DFT results

Ag1 Al1 Mg1 Zn1 in F4̄3m, cubic by DFT (r2SCAN) => unscreened plasma energy of the conduction electrons 7.49 eV, lowest plasmon energy 12.57 eV, plasmonic figure of merit −ε′/ε″ at 633 nm 1.5, αs (opaque sample) 20 %, light transmittance τv of a 10 nm layer 13 %, average interband contribution to Im(ε) in the 800–2500 nm range 50
VRuRhAl in F-43m by DFT (r2SCAN) => unscreened plasma energy of the conduction electrons 1.94 eV, lowest plasmon energy 18.42 eV, αs (opaque sample) 44 %, light transmittance τv of a 10 nm layer 14 %, average interband contribution to Im(ε) in the 800–2500 nm range 28
Ag5Br4Cl2 in C2/m by r2SCAN+rVV10 => unscreened plasma energy of the conduction electrons 1.28 eV, minimum principal-axis bare plasma energy ħω_p,min 0.68 eV, lowest plasmon energy 1.48 eV, transparency bandwidth above the plasmon resonance 0.00 eV, αs (opaque sample) 83 %, light transmittance τv of a 10 nm layer 94 %
AgPdTe4 in P2/m by r2SCAN+rVV10 => unscreened plasma energy of the conduction electrons 5.51 eV, minimum principal-axis bare plasma energy ħω_p,min 3.59 eV, lowest plasmon energy 16.57 eV, plasmonic figure of merit −ε′/ε″ at 633 nm 0.91, αs (opaque sample) 27 %, light transmittance τv of a 10 nm layer 23 %
Cu1 Fe1 Zr2 in Fm3̄m, cubic by DFT (r2SCAN) => unscreened plasma energy of the conduction electrons 4.49 eV, lowest plasmon energy 14.87 eV, αs (opaque sample) 43 %, light transmittance τv of a 10 nm layer 30 %, average interband contribution to Im(ε) in the 800–2500 nm range 32
Ca3 Mg2 Zn1 in P4/mmm, tetragonal by DFT (r2SCAN) => unscreened plasma energy of the conduction electrons 5.24 eV, minimum principal-axis bare plasma energy ħω_p,min 5.15 eV, lowest plasmon energy 10.38 eV, plasmonic figure of merit −ε′/ε″ at 633 nm 0.72, αs (opaque sample) 30 %, light transmittance τv of a 10 nm layer 40 %
Ga2 Pt2 Ti1 in Pmmn, orthorhombic by DFT (r2SCAN) => unscreened plasma energy of the conduction electrons 3.67 eV, minimum principal-axis bare plasma energy ħω_p,min 1.75 eV, lowest plasmon energy 15.06 eV, αs (opaque sample) 45 %, light transmittance τv of a 10 nm layer 20 %, spectral width of the hyperbolic regime 0.00 eV
La2 O1 Sc2 Si2 in I4/mmm, tetragonal by DFT (r2SCAN) => unscreened plasma energy of the conduction electrons 2.18 eV, minimum principal-axis bare plasma energy ħω_p,min 1.64 eV, lowest plasmon energy 13.03 eV, αs (opaque sample) 55 %, light transmittance τv of a 10 nm layer 33 %, spectral width of the hyperbolic regime 0.00 eV
Ni1 Ru2 Sc3 in Cmmm, orthorhombic by DFT (r2SCAN) => unscreened plasma energy of the conduction electrons 5.20 eV, minimum principal-axis bare plasma energy ħω_p,min 5.00 eV, lowest plasmon energy 11.69 eV, αs (opaque sample) 43 %, light transmittance τv of a 10 nm layer 34 %, spectral width of the hyperbolic regime 0.00 eV
Ga1 Ni5 Te2 in I4/mmm, tetragonal by r2SCAN+rVV10 => unscreened plasma energy of the conduction electrons 3.13 eV, minimum principal-axis bare plasma energy ħω_p,min 1.54 eV, lowest plasmon energy 17.90 eV, plasmonic figure of merit −ε′/ε″ at 633 nm 0.19, αs (opaque sample) 40 %, light transmittance τv of a 10 nm layer 22 %
Nb1 Ru1 Ta1 V1 in P4mm, tetragonal by DFT (r2SCAN) => unscreened plasma energy of the conduction electrons 5.18 eV, minimum principal-axis bare plasma energy ħω_p,min 4.39 eV, lowest plasmon energy 10.90 eV, αs (opaque sample) 38 %, light transmittance τv of a 10 nm layer 19 %, spectral width of the hyperbolic regime 0.00 eV
Fe4 V1 Y1 in F4̄3m, cubic by DFT (r2SCAN) => unscreened plasma energy of the conduction electrons 3.51 eV, lowest plasmon energy 8.88 eV, plasmonic figure of merit −ε′/ε″ at 633 nm 0.30, αs (opaque sample) 38 %, light transmittance τv of a 10 nm layer 21 %, average interband contribution to Im(ε) in the 800–2500 nm range 41
Ir1 Ni4 Sc5 in P4/mmm, tetragonal by DFT (r2SCAN) => unscreened plasma energy of the conduction electrons 5.40 eV, minimum principal-axis bare plasma energy ħω_p,min 5.26 eV, lowest plasmon energy 13.26 eV, plasmonic figure of merit −ε′/ε″ at 633 nm 0.29, αs (opaque sample) 41 %, light transmittance τv of a 10 nm layer 48 %
MnAu5 in P4/mmm by DFT (r2SCAN) => unscreened plasma energy of the conduction electrons 7.34 eV, plasmonic figure of merit −ε′/ε″ at 633 nm 1.9, αs (opaque sample) 25 %, light transmittance τv of a 10 nm layer 48 %, spectral width of the hyperbolic regime 0.00 eV, average interband contribution to Im(ε) in the 800–2500 nm range 26
simple cubic BaBiO₃ by DFT (r2SCAN) => unscreened plasma energy of the conduction electrons 4.06 eV, lowest plasmon energy 1.80 eV, onset of interband transitions 2.73 eV, transparency bandwidth above the plasmon resonance 0.93 eV, αs (opaque sample) 51 %, light transmittance τv of a 10 nm layer 96 %
CaZn3Si2 in C2/m by DFT (r2SCAN) => unscreened plasma energy of the conduction electrons 3.02 eV, minimum principal-axis bare plasma energy ħω_p,min 2.51 eV, lowest plasmon energy 14.32 eV, αs (opaque sample) 46 %, light transmittance τv of a 10 nm layer 17 %, spectral width of the hyperbolic regime 0.00 eV
Ag1 Au4 La1 in F4̄3m, cubic by DFT (r2SCAN) => unscreened plasma energy of the conduction electrons 3.60 eV, lowest plasmon energy 9.31 eV, plasmonic figure of merit −ε′/ε″ at 633 nm 0.22, αs (opaque sample) 39 %, light transmittance τv of a 10 nm layer 30 %, average interband contribution to Im(ε) in the 800–2500 nm range 39
Cu1 Pd3 Si4 Sr2 in P4̄m2, tetragonal by DFT (r2SCAN) => unscreened plasma energy of the conduction electrons 5.14 eV, minimum principal-axis bare plasma energy ħω_p,min 3.95 eV, lowest plasmon energy 14.76 eV, plasmonic figure of merit −ε′/ε″ at 633 nm 1.1, αs (opaque sample) 32 %, light transmittance τv of a 10 nm layer 43 %
In1 Pt1 Rh1 in P6₃/mmc, hexagonal by DFT (r2SCAN) => unscreened plasma energy of the conduction electrons 3.98 eV, minimum principal-axis bare plasma energy ħω_p,min 3.25 eV, lowest plasmon energy 11.85 eV, plasmonic figure of merit −ε′/ε″ at 633 nm 0.21, αs (opaque sample) 40 %, light transmittance τv of a 10 nm layer 26 %
Hf3ZrBN3 in Pm-3m by DFT (r2SCAN) => unscreened plasma energy of the conduction electrons 5.67 eV, lowest plasmon energy 14.86 eV, plasmonic figure of merit −ε′/ε″ at 633 nm 0.38, αs (opaque sample) 39 %, light transmittance τv of a 10 nm layer 45 %, average interband contribution to Im(ε) in the 800–2500 nm range 24
Br3 Ge1 La6 Si2 in C2/m, monoclinic by r2SCAN+rVV10 => unscreened plasma energy of the conduction electrons 3.40 eV, minimum principal-axis bare plasma energy ħω_p,min 2.85 eV, lowest plasmon energy 1.11 eV, transparency bandwidth above the plasmon resonance 0.00 eV, αs (opaque sample) 62 %, light transmittance τv of a 10 nm layer 50 %
Y6Ge2PSe3 in C2/m by DFT (r2SCAN) => unscreened plasma energy of the conduction electrons 3.21 eV, minimum principal-axis bare plasma energy ħω_p,min 3.02 eV, lowest plasmon energy 16.14 eV, αs (opaque sample) 64 %, light transmittance τv of a 10 nm layer 46 %, spectral width of the hyperbolic regime 0.00 eV
Au1 Sr1 Zn3 in I4mm, tetragonal by DFT (r2SCAN) => unscreened plasma energy of the conduction electrons 5.79 eV, minimum principal-axis bare plasma energy ħω_p,min 4.70 eV, lowest plasmon energy 10.20 eV, plasmonic figure of merit −ε′/ε″ at 633 nm 1.3, αs (opaque sample) 25 %, light transmittance τv of a 10 nm layer 30 %
WPdPt6 in P4/mmm by DFT (r2SCAN) => unscreened plasma energy of the conduction electrons 4.48 eV, minimum principal-axis bare plasma energy ħω_p,min 2.83 eV, plasmonic figure of merit −ε′/ε″ at 633 nm 0.50, αs (opaque sample) 29 %, light transmittance τv of a 10 nm layer 11 %, spectral width of the hyperbolic regime 0.00 eV
Ca2 Cu1 N1 Rh1 in P4/mmm, tetragonal by DFT (r2SCAN) => unscreened plasma energy of the conduction electrons 4.64 eV, minimum principal-axis bare plasma energy ħω_p,min 2.67 eV, lowest plasmon energy 11.16 eV, plasmonic figure of merit −ε′/ε″ at 633 nm 0.26, αs (opaque sample) 41 %, light transmittance τv of a 10 nm layer 33 %
TaW5 in C2/m by DFT (r2SCAN) => unscreened plasma energy of the conduction electrons 6.49 eV, minimum principal-axis bare plasma energy ħω_p,min 6.32 eV, αs (opaque sample) 38 %, light transmittance τv of a 10 nm layer 20 %, spectral width of the hyperbolic regime 0.00 eV, average interband contribution to Im(ε) in the 800–2500 nm range 31
Sn1 V7 in I4/mmm, tetragonal by DFT (r2SCAN) => unscreened plasma energy of the conduction electrons 3.04 eV, lowest plasmon energy 18.32 eV, αs (opaque sample) 42 %, light transmittance τv of a 10 nm layer 20 %, average interband contribution to Im(ε) in the 800–2500 nm range 44
Y2FeGaC in P4/mmm by DFT (r2SCAN) => unscreened plasma energy of the conduction electrons 3.04 eV, lowest plasmon energy 14.58 eV, αs (opaque sample) 48 %, light transmittance τv of a 10 nm layer 25 %, average interband contribution to Im(ε) in the 800–2500 nm range 25
Ta1 V1 W14 in Cmmm, orthorhombic by DFT (r2SCAN) => unscreened plasma energy of the conduction electrons 6.68 eV, minimum principal-axis bare plasma energy ħω_p,min 6.61 eV, αs (opaque sample) 38 %, light transmittance τv of a 10 nm layer 19 %, spectral width of the hyperbolic regime 0.00 eV, average interband contribution to Im(ε) in the 800–2500 nm range 28
Al1 Sn1 Ti2 in I4̄m2, tetragonal by DFT (r2SCAN) => unscreened plasma energy of the conduction electrons 3.66 eV, minimum principal-axis bare plasma energy ħω_p,min 3.58 eV, lowest plasmon energy 16.36 eV, αs (opaque sample) 47 %, light transmittance τv of a 10 nm layer 25 %, spectral width of the hyperbolic regime 0.00 eV
Sr2Au3GaGe4 in P-4m2 by DFT (r2SCAN) => unscreened plasma energy of the conduction electrons 4.23 eV, minimum principal-axis bare plasma energy ħω_p,min 2.61 eV, lowest plasmon energy 13.01 eV, αs (opaque sample) 40 %, light transmittance τv of a 10 nm layer 28 %, spectral width of the hyperbolic regime 0.00 eV
ZrTi4Zn in P4/mmm by DFT (r2SCAN) => unscreened plasma energy of the conduction electrons 3.66 eV, minimum principal-axis bare plasma energy ħω_p,min 3.19 eV, lowest plasmon energy 16.44 eV, plasmonic figure of merit −ε′/ε″ at 633 nm 0.24, αs (opaque sample) 40 %, light transmittance τv of a 10 nm layer 24 %